## Zn4MnSe4Te [I-4], lattice fixed to that of Cd4MnSe4Te
PBEsol results
C44: 24.96 GPa
largest single-site spin moment (m_max): 4.434 Bohr magnetons
νH: 0.165
aggregate compressional wave velocity VP: 3.422 km s⁻¹
polycrystalline shear wave velocity: 2.168 km s⁻¹
θD^el: 233.1 K